Relaxed structures from a DFT study of NH2 adsorbed on Rh(211) precovered with 1.7 hfac per nm²

They can include metastable forms and reference structures, such as a clean host or a free molecule. Learned potentials proposed many of the starting structures, and made any amorphous part.

A slab (C15F18H5NO6Rh120), relaxed in rev-vdW-DF2 with the first 60 atoms held:
165
Lattice="13.4753 0 0 -2.6951 13.2031 0 0 0 27.5" pbc="T T F"
Rh 6.738 0 6
Rh -0.27 1.32 6
Rh 6.199 2.641 6
Rh -0.808 3.961 6
Rh 5.66 5.281 6
Rh -1.347 6.601 6
Rh 5.121 7.922 6
Rh -1.887 9.242 6
Rh 4.582 10.562 6
Rh -2.426 11.883 6
Rh 2.156 0.44 6.778
Rh 8.624 1.76 6.778
Rh 1.617 3.081 6.778
Rh 8.085 4.401 6.778
Rh 1.078 5.721 6.778
Rh 7.546 7.042 6.778
Rh 0.539 8.362 6.778
Rh 7.007 9.682 6.778
Rh 0 11.002 6.778
Rh 6.468 12.323 6.778
Rh 11.05 0.88 7.556
Rh 4.043 2.2 7.556
Rh 10.511 3.521 7.556
Rh 3.504 4.841 7.556
Rh 9.972 6.161 7.556
Rh 2.965 7.482 7.556
Rh 9.433 8.802 7.556
Rh 2.426 10.122 7.556
Rh 8.894 11.443 7.556
Rh 1.887 12.763 7.556
Rh 0 0 8.334
Rh 6.468 1.32 8.334
Rh -0.539 2.641 8.334
Rh 5.929 3.961 8.334
Rh -1.078 5.281 8.334
Rh 5.39 6.601 8.334
Rh -1.617 7.922 8.334
Rh 4.851 9.242 8.334
Rh -2.156 10.562 8.334
Rh 4.312 11.883 8.334
Rh 8.894 0.44 9.112
Rh 1.887 1.76 9.112
Rh 8.355 3.081 9.112
Rh 1.347 4.401 9.112
Rh 7.816 5.721 9.112
Rh 0.808 7.042 9.112
Rh 7.277 8.362 9.112
Rh 0.27 9.682 9.112
Rh 6.738 11.002 9.112
Rh -0.269 12.323 9.112
Rh 4.312 0.88 9.89
Rh 10.78 2.2 9.89
Rh 3.773 3.521 9.89
Rh 10.241 4.841 9.89
Rh 3.234 6.161 9.89
Rh 9.702 7.482 9.89
Rh 2.695 8.802 9.89
Rh 9.163 10.122 9.89
Rh 2.156 11.443 9.89
Rh 8.624 12.763 9.89
Rh 6.182 2.64 10.648
Rh 5.101 7.917 10.647
Rh 11.565 9.236 10.645
Rh 11.03 11.882 10.645
Rh 13.186 1.322 10.653
Rh 12.639 3.956 10.663
Rh 5.637 5.276 10.655
Rh 12.11 6.594 10.652
Rh 4.562 10.559 10.653
Rh 4.016 13.197 10.653
Rh 2.14 0.434 11.39
Rh 8.596 1.758 11.404
Rh 1.591 3.082 11.401
Rh 8.06 4.403 11.427
Rh 1.059 5.715 11.394
Rh 7.52 7.031 11.418
Rh 0.515 8.357 11.401
Rh 6.992 9.674 11.386
Rh -0.026 10.996 11.402
Rh 6.444 12.321 11.396
Rh 11.053 0.885 12.215
Rh 4.044 2.2 12.184
Rh 3.51 4.852 12.233
Rh 9.974 6.149 12.195
Rh 2.969 7.48 12.185
Rh 9.443 8.807 12.219
Rh 2.43 10.127 12.211
Rh 8.897 11.443 12.176
Rh 1.886 12.745 12.231
Rh 10.513 3.508 12.252
Rh 0.012 0.008 13.008
Rh 6.453 1.311 13.015
Rh -0.531 2.648 13.036
Rh 5.93 3.962 13.016
Rh -1.066 5.277 13.028
Rh 5.389 6.61 13.006
Rh -1.603 7.923 13.013
Rh 4.866 9.24 13.009
Rh -2.158 10.571 13.006
Rh 4.323 11.875 13.027
Rh 8.848 0.437 13.69
Rh 1.842 1.752 13.68
Rh 8.325 3.043 13.69
Rh 1.357 4.408 13.706
Rh 0.779 7.025 13.683
Rh 7.295 8.389 13.689
Rh 0.232 9.692 13.69
Rh 6.706 10.987 13.678
Rh -0.286 12.328 13.693
Rh 7.791 5.734 13.754
Rh 9.715 7.486 14.442
Rh 4.261 0.886 14.473
Rh 10.733 2.17 14.48
Rh 3.74 3.488 14.48
Rh 10.183 4.824 14.521
Rh 3.204 6.154 14.489
Rh 2.642 8.774 14.458
Rh 9.128 10.135 14.466
Rh 2.132 11.454 14.468
Rh 8.585 12.735 14.456
O 7.298 5.605 15.813
N 4.188 2.217 16.021
O 3.623 6.882 16.324
C 3.417 8.195 16.335
O 9.646 10.823 16.28
C 9.418 12.13 16.307
C 10.385 5.845 16.426
O 10.026 7.115 16.377
O 10.534 1.795 16.55
H 5.073 2.388 16.51
C 9.435 4.732 16.544
F 5.784 8.447 16.513
C 2.029 8.671 16.514
O 1.908 11.099 16.518
F -1.694 12.447 16.462
C 8.025 12.585 16.504
C 8.01 4.955 16.608
F -0.787 6.462 16.571
F 4.604 10.281 16.649
F 13.241 1.036 16.658
H 3.438 2.063 16.701
H 1.354 7.851 16.782
H 7.37 11.753 16.792
C 4.609 8.958 16.937
C 1.569 9.965 16.947
C 10.595 12.91 16.913
C 10.304 0.657 17.029
F 12.202 4.371 17.005
H 9.796 3.875 17.12
C 11.751 5.643 17.104
F 7.054 2.951 17.427
F -0.729 9.59 17.376
C 7.23 4.273 17.755
F 8.14 0.25 17.904
F 6.019 4.812 17.925
C 0.425 9.955 17.991
C 9.397 0.607 18.278
F 4.58 8.842 18.289
F 10.589 12.761 18.262
F 11.659 5.94 18.423
F 0.25 11.161 18.546
F 9.337 1.796 18.896
F 7.898 4.321 18.919
F 0.669 9.06 18.975
F 7.143 12.892 19.163

A slab (C15F18H5NO6Rh120), relaxed in rev-vdW-DF2 with the first 60 atoms held:
165
Lattice="13.4753 0 0 -2.6951 13.2031 0 0 0 27.5" pbc="T T F"
Rh 6.738 0 6
Rh -0.27 1.32 6
Rh 6.199 2.641 6
Rh -0.808 3.961 6
Rh 5.66 5.281 6
Rh -1.347 6.601 6
Rh 5.121 7.922 6
Rh -1.887 9.242 6
Rh 4.582 10.562 6
Rh -2.426 11.883 6
Rh 2.156 0.44 6.778
Rh 8.624 1.76 6.778
Rh 1.617 3.081 6.778
Rh 8.085 4.401 6.778
Rh 1.078 5.721 6.778
Rh 7.546 7.042 6.778
Rh 0.539 8.362 6.778
Rh 7.007 9.682 6.778
Rh 0 11.002 6.778
Rh 6.468 12.323 6.778
Rh 11.05 0.88 7.556
Rh 4.043 2.2 7.556
Rh 10.511 3.521 7.556
Rh 3.504 4.841 7.556
Rh 9.972 6.161 7.556
Rh 2.965 7.482 7.556
Rh 9.433 8.802 7.556
Rh 2.426 10.122 7.556
Rh 8.894 11.443 7.556
Rh 1.887 12.763 7.556
Rh 0 0 8.334
Rh 6.468 1.32 8.334
Rh -0.539 2.641 8.334
Rh 5.929 3.961 8.334
Rh -1.078 5.281 8.334
Rh 5.39 6.601 8.334
Rh -1.617 7.922 8.334
Rh 4.851 9.242 8.334
Rh -2.156 10.562 8.334
Rh 4.312 11.883 8.334
Rh 8.894 0.44 9.112
Rh 1.887 1.76 9.112
Rh 8.355 3.081 9.112
Rh 1.347 4.401 9.112
Rh 7.816 5.721 9.112
Rh 0.808 7.042 9.112
Rh 7.277 8.362 9.112
Rh 0.27 9.682 9.112
Rh 6.738 11.002 9.112
Rh -0.269 12.323 9.112
Rh 4.312 0.88 9.89
Rh 10.78 2.2 9.89
Rh 3.773 3.521 9.89
Rh 10.241 4.841 9.89
Rh 3.234 6.161 9.89
Rh 9.702 7.482 9.89
Rh 2.695 8.802 9.89
Rh 9.163 10.122 9.89
Rh 2.156 11.443 9.89
Rh 8.624 12.763 9.89
Rh 6.182 2.64 10.648
Rh 5.101 7.917 10.647
Rh 11.565 9.236 10.646
Rh 11.03 11.882 10.645
Rh 13.186 1.322 10.653
Rh 12.639 3.956 10.663
Rh 5.637 5.276 10.655
Rh 12.11 6.594 10.652
Rh 4.562 10.559 10.653
Rh 4.016 13.197 10.653
Rh 2.14 0.434 11.39
Rh 8.596 1.758 11.404
Rh 1.591 3.082 11.401
Rh 8.06 4.403 11.427
Rh 1.059 5.715 11.394
Rh 7.52 7.031 11.418
Rh 0.515 8.357 11.401
Rh 6.992 9.674 11.386
Rh -0.026 10.996 11.402
Rh 6.444 12.321 11.396
Rh 11.053 0.885 12.216
Rh 4.044 2.2 12.184
Rh 3.51 4.852 12.233
Rh 9.974 6.149 12.195
Rh 2.969 7.48 12.185
Rh 9.443 8.807 12.219
Rh 2.43 10.127 12.211
Rh 8.897 11.443 12.176
Rh 1.886 12.745 12.231
Rh 10.514 3.508 12.252
Rh 0.013 0.008 13.008
Rh 6.453 1.311 13.015
Rh -0.53 2.649 13.036
Rh 5.93 3.962 13.016
Rh -1.066 5.277 13.028
Rh 5.389 6.61 13.006
Rh -1.603 7.923 13.013
Rh 4.867 9.24 13.009
Rh -2.158 10.571 13.006
Rh 4.324 11.875 13.027
Rh 8.848 0.436 13.69
Rh 1.842 1.752 13.68
Rh 8.325 3.043 13.69
Rh 1.357 4.409 13.706
Rh 0.78 7.025 13.683
Rh 7.295 8.389 13.689
Rh 0.232 9.692 13.69
Rh 6.706 10.988 13.679
Rh -0.286 12.328 13.693
Rh 7.791 5.734 13.754
Rh 9.715 7.486 14.442
Rh 4.261 0.886 14.473
Rh 10.734 2.17 14.479
Rh 3.74 3.488 14.48
Rh 10.182 4.824 14.521
Rh 3.204 6.155 14.489
Rh 2.643 8.775 14.458
Rh 9.128 10.135 14.466
Rh 2.133 11.454 14.467
Rh 8.587 12.735 14.457
O 7.296 5.602 15.812
N 4.185 2.216 16.021
O 3.623 6.882 16.324
C 3.419 8.195 16.335
O 9.646 10.821 16.28
C 9.423 12.128 16.307
C 10.381 5.845 16.427
O 10.018 7.115 16.378
H 5.069 2.387 16.512
C 9.433 4.73 16.544
F 5.787 8.444 16.51
C 2.033 8.675 16.515
O 1.915 11.103 16.519
F -1.688 12.436 16.461
C 8.032 12.59 16.506
O 10.548 1.8 16.551
C 8.008 4.949 16.605
F -0.793 6.468 16.571
F 4.609 10.28 16.645
F 13.255 1.031 16.652
H 3.433 2.062 16.7
H 1.356 7.856 16.785
H 7.374 11.761 16.797
C 4.613 8.957 16.934
C 10.604 12.905 16.91
C 10.323 0.664 17.036
F 12.202 4.377 17.006
C 1.579 9.97 16.952
H 9.796 3.873 17.12
C 11.747 5.647 17.105
F 7.07 2.932 17.419
F -0.711 9.582 17.412
C 7.228 4.257 17.747
F 6.009 4.782 17.908
F 8.179 0.24 17.956
C 0.448 9.962 18.01
C 9.439 0.619 18.302
F 4.585 8.843 18.287
F 10.597 12.759 18.259
F 11.655 5.945 18.423
F 0.269 11.172 18.554
F 9.373 1.815 18.906
F 7.887 4.315 18.916
F 0.711 9.079 19
F 7.214 12.921 19.189

A slab (C15F18H5NO6Rh120), relaxed in rev-vdW-DF2 with the first 60 atoms held:
165
Lattice="13.4753 0 0 -2.6951 13.2031 0 0 0 27.5" pbc="T T F"
Rh 6.738 0 6
Rh -0.27 1.32 6
Rh 6.199 2.641 6
Rh -0.808 3.961 6
Rh 5.66 5.281 6
Rh -1.347 6.601 6
Rh 5.121 7.922 6
Rh -1.887 9.242 6
Rh 4.582 10.562 6
Rh -2.426 11.883 6
Rh 2.156 0.44 6.778
Rh 8.624 1.76 6.778
Rh 1.617 3.081 6.778
Rh 8.085 4.401 6.778
Rh 1.078 5.721 6.778
Rh 7.546 7.042 6.778
Rh 0.539 8.362 6.778
Rh 7.007 9.682 6.778
Rh 0 11.002 6.778
Rh 6.468 12.323 6.778
Rh 11.05 0.88 7.556
Rh 4.043 2.2 7.556
Rh 10.511 3.521 7.556
Rh 3.504 4.841 7.556
Rh 9.972 6.161 7.556
Rh 2.965 7.482 7.556
Rh 9.433 8.802 7.556
Rh 2.426 10.122 7.556
Rh 8.894 11.443 7.556
Rh 1.887 12.763 7.556
Rh 0 0 8.334
Rh 6.468 1.32 8.334
Rh -0.539 2.641 8.334
Rh 5.929 3.961 8.334
Rh -1.078 5.281 8.334
Rh 5.39 6.601 8.334
Rh -1.617 7.922 8.334
Rh 4.851 9.242 8.334
Rh -2.156 10.562 8.334
Rh 4.312 11.883 8.334
Rh 8.894 0.44 9.112
Rh 1.887 1.76 9.112
Rh 8.355 3.081 9.112
Rh 1.347 4.401 9.112
Rh 7.816 5.721 9.112
Rh 0.808 7.042 9.112
Rh 7.277 8.362 9.112
Rh 0.27 9.682 9.112
Rh 6.738 11.002 9.112
Rh -0.269 12.323 9.112
Rh 4.312 0.88 9.89
Rh 10.78 2.2 9.89
Rh 3.773 3.521 9.89
Rh 10.241 4.841 9.89
Rh 3.234 6.161 9.89
Rh 9.702 7.482 9.89
Rh 2.695 8.802 9.89
Rh 9.163 10.122 9.89
Rh 2.156 11.443 9.89
Rh 8.624 12.763 9.89
Rh 13.189 1.319 10.646
Rh 6.18 2.635 10.645
Rh 5.104 7.918 10.65
Rh 4.562 10.557 10.646
Rh 11.025 11.877 10.644
Rh 12.647 3.959 10.653
Rh 5.634 5.277 10.653
Rh 12.1 6.596 10.662
Rh 11.571 9.234 10.652
Rh 4.017 13.197 10.651
Rh 2.131 0.433 11.401
Rh 8.6 1.756 11.397
Rh 1.601 3.085 11.395
Rh 8.058 4.395 11.402
Rh 1.052 5.718 11.403
Rh 7.518 7.039 11.426
Rh 0.519 8.356 11.398
Rh 6.99 9.667 11.417
Rh -0.029 10.993 11.402
Rh 6.447 12.311 11.395
Rh 11.056 0.878 12.174
Rh 4.042 2.201 12.182
Rh 10.519 3.525 12.214
Rh 3.507 4.856 12.233
Rh 9.974 6.144 12.25
Rh 2.962 7.486 12.188
Rh 9.436 8.787 12.195
Rh 2.421 10.131 12.195
Rh 8.91 11.443 12.219
Rh 1.889 12.75 12.226
Rh 0.013 0 13.013
Rh 6.474 1.311 13.023
Rh -0.521 2.653 13.011
Rh 5.914 3.954 13.013
Rh -1.075 5.274 13.031
Rh 5.385 6.599 13.013
Rh -1.597 7.925 13.03
Rh 4.859 9.254 12.992
Rh -2.151 10.563 13.01
Rh 4.324 11.88 13.014
Rh 8.863 0.421 13.681
Rh 1.843 1.757 13.681
Rh 8.31 3.072 13.687
Rh 1.358 4.416 13.703
Rh 7.786 5.678 13.687
Rh 0.782 7.034 13.698
Rh 0.257 9.679 13.694
Rh 6.758 11.023 13.69
Rh -0.282 12.323 13.695
Rh 7.253 8.363 13.762
Rh 10.745 2.164 14.448
Rh 9.165 10.119 14.445
Rh 4.264 0.889 14.469
Rh 3.739 3.494 14.478
Rh 10.191 4.801 14.486
Rh 3.205 6.164 14.496
Rh 9.648 7.457 14.512
Rh 2.705 8.819 14.483
Rh 2.109 11.447 14.461
Rh 8.601 12.77 14.462
O 6.781 8.156 15.834
N 4.229 2.232 16.012
H 4.92 8.887 16.12
O 11.882 0.282 16.248
C 3.878 9.211 16.207
C 11.608 1.579 16.289
O 3.49 6.836 16.369
C 9.836 8.471 16.418
O 9.441 9.73 16.384
O 2.829 11.392 16.412
F 0.486 1.941 16.504
C 10.198 1.962 16.515
H 5.126 2.413 16.476
O 9.945 4.375 16.544
C 8.925 7.325 16.533
C 2.989 8.066 16.46
F -1.352 9.11 16.499
F 12.69 3.716 16.617
C 7.507 7.544 16.647
H 3.495 2.088 16.713
C 3.743 10.576 16.68
H 9.589 1.095 16.792
C 12.753 2.401 16.908
C 9.676 3.215 16.964
F 11.658 7.014 16.96
H 9.316 6.481 17.109
C 11.215 8.289 17.065
F 6.098 10.805 17.064
F 0.906 7.212 17.212
F 7.347 3.007 17.381
C 1.844 8.145 17.469
F 1.249 9.357 17.49
F 6.297 5.74 17.589
C 4.883 11.126 17.575
F 4.822 12.464 17.685
C 6.772 6.973 17.885
C 8.552 3.134 18.02
F 5.737 7.754 18.237
F 12.711 2.282 18.259
F 11.156 8.591 18.384
F 2.326 7.909 18.716
F 8.688 2.067 18.831
F 8.509 4.239 18.775
F 4.797 10.591 18.812
F 7.599 6.872 18.943

A slab (C15F18H5NO6Rh120), relaxed in rev-vdW-DF2 with the first 60 atoms held:
165
Lattice="13.4753 0 0 -2.6951 13.2031 0 0 0 27.5" pbc="T T F"
Rh 6.738 0 6
Rh -0.27 1.32 6
Rh 6.199 2.641 6
Rh -0.808 3.961 6
Rh 5.66 5.281 6
Rh -1.347 6.601 6
Rh 5.121 7.922 6
Rh -1.887 9.242 6
Rh 4.582 10.562 6
Rh -2.426 11.883 6
Rh 2.156 0.44 6.778
Rh 8.624 1.76 6.778
Rh 1.617 3.081 6.778
Rh 8.085 4.401 6.778
Rh 1.078 5.721 6.778
Rh 7.546 7.042 6.778
Rh 0.539 8.362 6.778
Rh 7.007 9.682 6.778
Rh 0 11.002 6.778
Rh 6.468 12.323 6.778
Rh 11.05 0.88 7.556
Rh 4.043 2.2 7.556
Rh 10.511 3.521 7.556
Rh 3.504 4.841 7.556
Rh 9.972 6.161 7.556
Rh 2.965 7.482 7.556
Rh 9.433 8.802 7.556
Rh 2.426 10.122 7.556
Rh 8.894 11.443 7.556
Rh 1.887 12.763 7.556
Rh 0 0 8.334
Rh 6.468 1.32 8.334
Rh -0.539 2.641 8.334
Rh 5.929 3.961 8.334
Rh -1.078 5.281 8.334
Rh 5.39 6.601 8.334
Rh -1.617 7.922 8.334
Rh 4.851 9.242 8.334
Rh -2.156 10.562 8.334
Rh 4.312 11.883 8.334
Rh 8.894 0.44 9.112
Rh 1.887 1.76 9.112
Rh 8.355 3.081 9.112
Rh 1.347 4.401 9.112
Rh 7.816 5.721 9.112
Rh 0.808 7.042 9.112
Rh 7.277 8.362 9.112
Rh 0.27 9.682 9.112
Rh 6.738 11.002 9.112
Rh -0.269 12.323 9.112
Rh 4.312 0.88 9.89
Rh 10.78 2.2 9.89
Rh 3.773 3.521 9.89
Rh 10.241 4.841 9.89
Rh 3.234 6.161 9.89
Rh 9.702 7.482 9.89
Rh 2.695 8.802 9.89
Rh 9.163 10.122 9.89
Rh 2.156 11.443 9.89
Rh 8.624 12.763 9.89
Rh 13.189 1.319 10.646
Rh 6.18 2.635 10.645
Rh 5.104 7.918 10.649
Rh 4.562 10.557 10.646
Rh 11.025 11.877 10.644
Rh 12.647 3.959 10.652
Rh 5.634 5.277 10.653
Rh 12.101 6.596 10.662
Rh 11.571 9.234 10.652
Rh 4.017 13.197 10.651
Rh 2.131 0.433 11.401
Rh 8.601 1.756 11.397
Rh 1.601 3.085 11.395
Rh 8.058 4.395 11.402
Rh 1.052 5.718 11.403
Rh 7.518 7.039 11.426
Rh 0.519 8.356 11.398
Rh 6.99 9.667 11.418
Rh -0.029 10.993 11.402
Rh 6.447 12.311 11.395
Rh 11.056 0.878 12.175
Rh 4.042 2.201 12.182
Rh 10.519 3.525 12.214
Rh 3.506 4.856 12.233
Rh 9.974 6.145 12.249
Rh 2.962 7.486 12.188
Rh 9.436 8.787 12.195
Rh 2.421 10.131 12.195
Rh 8.91 11.443 12.219
Rh 1.889 12.75 12.226
Rh 0.013 0 13.013
Rh 6.475 1.311 13.023
Rh -0.521 2.653 13.011
Rh 5.914 3.954 13.013
Rh -1.075 5.274 13.031
Rh 5.385 6.599 13.013
Rh -1.597 7.925 13.03
Rh 4.859 9.254 12.992
Rh -2.151 10.563 13.01
Rh 4.324 11.88 13.014
Rh 8.863 0.42 13.681
Rh 1.843 1.757 13.681
Rh 8.309 3.072 13.686
Rh 1.357 4.416 13.703
Rh 7.786 5.678 13.686
Rh 0.782 7.034 13.698
Rh 0.257 9.679 13.694
Rh 6.759 11.023 13.69
Rh -0.282 12.323 13.695
Rh 7.252 8.363 13.762
Rh 10.745 2.164 14.448
Rh 9.165 10.119 14.445
Rh 4.263 0.889 14.469
Rh 3.739 3.494 14.478
Rh 10.192 4.801 14.486
Rh 3.205 6.164 14.496
Rh 9.648 7.457 14.512
Rh 2.705 8.819 14.483
Rh 2.108 11.447 14.461
Rh 8.602 12.77 14.462
O 6.781 8.155 15.833
N 4.224 2.231 16.013
H 4.92 8.887 16.12
O 11.888 0.284 16.245
C 3.878 9.211 16.207
C 11.611 1.581 16.288
O 3.491 6.837 16.369
C 9.836 8.47 16.419
O 9.441 9.729 16.384
O 2.826 11.391 16.413
F 0.488 1.946 16.503
C 10.201 1.959 16.518
H 5.12 2.411 16.48
O 9.944 4.372 16.542
C 8.924 7.324 16.533
C 2.989 8.066 16.46
F -1.353 9.109 16.499
F 12.691 3.72 16.615
C 7.506 7.545 16.648
H 3.488 2.087 16.711
C 3.742 10.576 16.678
H 9.594 1.089 16.794
C 12.754 2.404 16.907
C 9.668 3.21 16.955
F 11.658 7.013 16.96
H 9.315 6.48 17.109
C 11.215 8.287 17.065
F 6.099 10.801 17.06
F 0.907 7.21 17.213
F 7.326 3.042 17.314
C 1.844 8.145 17.47
F 1.248 9.356 17.49
F 6.281 5.753 17.594
C 4.885 11.131 17.567
F 4.829 12.471 17.663
C 6.77 6.981 17.888
C 8.519 3.131 17.984
F 5.746 7.772 18.245
F 12.713 2.285 18.258
F 11.155 8.591 18.385
F 2.327 7.91 18.717
F 8.612 2.047 18.778
F 8.481 4.222 18.758
F 4.797 10.609 18.81
F 7.601 6.869 18.943
